Calculated properties

aluminium nitride (AlN), V_N-Y_Al complex, charge -1, spin 1, about Cs symmetry, nucleus: Al with 3 N at 1.90 to 1.95 Å, 2.85 Å from the atom with the most spin / r²SCAN on HSE06 geometries (remark: the ground state is unsure; the isotropic part lacks core polarization) / isotropic hyperfine parameter a for ²⁷Al: 140 MHz / ²⁷Al anisotropic hyperfine constant b (A∥ = a + 2b): 9.59 MHz
thermal ALD of Rh on Rh(111) using RhF6 and Al(CH3)3, doses: 10 Pa for 2 s then 100 Pa for 10 s, with 5 s purges / a mean-field microkinetic model on RPBE//rev-vdW-DF2 (worse than guessing on published processes) (remark: this model missed its lab check; no growth of Rh, with solid C favoured; that may be false, as this functional puts deposition too far uphill) / net number of Rh atoms deposited per unit area per cycle at 100 °C: 0.00 atoms/nm² / net number of Rh atoms deposited per unit area per cycle at 200 °C: 0.00 atoms/nm² / net number of Rh atoms deposited per unit area per cycle at 300 °C: 0.00 atoms/nm² / net number of Rh atoms deposited per unit area per cycle at 400 °C: 0.00 atoms/nm²
germanium (Ge), W_Ge, at the measured lattice, charge -1, spin 1/2, about D2d symmetry, nucleus: Ge with 4 Ge at 2.45 Å, 6.17 Å from the atom with the most spin, mean of 4 alike / HSE06 (remark: the isotropic part lacks core polarization) / smallest-magnitude principal value of the ⁷³Ge hyperfine tensor: -0.89 MHz / ⁷³Ge principal hyperfine coupling constant of intermediate magnitude: -0.92 MHz / largest-magnitude principal value of the ⁷³Ge hyperfine tensor: -1.37 MHz
amorphous In-Zn-O with In:Zn = 5:1, In atom (bonded to 5 O; 3.75 Å from the defect) at interstitial H (charge +1; as a hydroxyl; nearest metals In at 2.6 Å, In at 2.7 Å, In at 2.8 Å, In at 2.9 Å and In at 3.1 Å) / HSE06 on r²SCAN geometries (remark: such values missed their lab check, which had only other elements; a learned potential made the glass) / ¹¹⁵In C_Q: 225 MHz
α-cristobalite SiO2(101) slab bearing 4.9 single silanols (≡Si-OH) per square nanometer of surface, band of the Si-O stretch of O bonded to Ge and Si (mixed with the Ge-O stretch of O bonded to Ge and Si; one mode per cell) at the reacting site after the step Ge-O-H* + Hf(NMe2)4 → Ge-O-Hf(NMe2)3* + HNMe2 (earlier: GeCl4 binds at O-H and loses Cl as HCl, then H2O replaces the grafted group's Cl with OH, releasing HCl (three times)), slab model with a cell area of 1.6 nm² / r²SCAN+rVV10 (remark: the product may have lower forms) / mean bond length ⟨r⟩ of the stretching bonds: 1.603 Å / Cartesian force constant of the bonded pair projected onto the bond axis: 28.2 eV/Å² / contrib. of named motion to band: 47 %
OH-terminated amorphous HfO2 (6.7 OH nm⁻²), C atom (in C5H9O2; bonded to 3 H and C; one of 3 alike) of reacted tBuCOOH (split into C5H9O2 (on Hf) and H (on O)), adsorption density 0.84 nm⁻² / PBEsol ΔSCF on r²SCAN+rVV10 geometries (remark: not checked against measurements; one small patch, and a learned potential made the glass; other products may be lower) / core-level C 1s binding-energy shift (relative to C bonded to 3 H and C in gaseous tBuCOOH, a mean over 3 such atoms): -0.77 eV
isolated slab with 6 metal-atom layers built from bulk antipolar Pbca Hf0.5Zr0.5O2 in the (001) orientation, indices based on a 10.0 × 5.2 × 5.1 Å unit cell, alternating Hf/Zr layers, 2 substitution(s) of 2 F for one O per 53 Å² on each side / r²SCAN+rVV10 (remark: not checked against measurements) / effective CN in cation plane 1, numbered from the surface inward and averaged over both faces: 5.5 / effective CN in cation plane 2, numbered from the surface inward and averaged over both faces: 6.8 / effective CN in cation plane 3, numbered from the surface inward and averaged over both faces: 6.8
corundum (aluminum(III) oxide), Mg_Al-Mg_Al complex, charge -1, spin 1/2, about C1 symmetry, nucleus: O with 4 Al at 1.85 to 1.99 Å, 2.62 Å from the atom with the most spin / r²SCAN on HSE06 geometries (remark: in a test radical the isotropic part was over 25% off the all-electron value) / isotropic hyperfine parameter a for ¹⁷O: -2.26 MHz / ¹⁷O dipolar hyperfine coupling T (A∥ = a_iso + 2T): -5.00 MHz
CF2 on the clean TiO2-terminated tetragonal SrTiO3(001) surface, coverage 0.83 × 10¹⁴ cm⁻², molecular state / r²SCAN+rVV10 (remark: not checked against measurements; the real surface's reconstruction is left out; at best metastable, as a reacted form is lower in r2SCAN+rVV10) / E_ads (negative for stable adsorption): -2.25 eV
zinc-blende boron nitride, H_i-V_B complex, charge +1, spin 3/2, about C3v symmetry, nucleus: B with 4 N at 1.55 to 1.56 Å, 3.12 Å from the atom with the most spin, mean of 3 alike / HSE06 (remark: a state with opposed spins is lower; not HSE06's ground state; in a test radical the isotropic part was over 25% off the all-electron value) / ¹¹B Fermi contact term A_iso: -1.05 MHz / ¹¹B anisotropic hyperfine constant b (A∥ = a + 2b): 0.47 MHz
aqueous-phase reaction between S(O)2(OH)(OOH) and GeH(OH)(GeH3)2 forming H2SO4 and GeH(OH)(GeH3)(OGeH3), 1 mol dm⁻³ in pure water, undissociated forms, no explicit solvent / ωB97M-V/C-PCM//B3LYP-D4 (remark: checked against only a few measurements) / free energy of reaction ΔGr (T = 25 °C): -383.4 kJ mol⁻¹
unpassivated GaN(10-10) surface, reaction NH3 → NH2* + H* (dissociative adsorption), 0.99 nm² simulation cell / ωB97M-V//r²SCAN+rVV10 (remark: not checked against measurements) / reactant adsorption energy (negative if bound): -1.60 eV / reaction energy relative to the separated reactants: -1.69 eV / ΔE_rxn from the separated reactants to the product, at the most favourable site found: -2.15 eV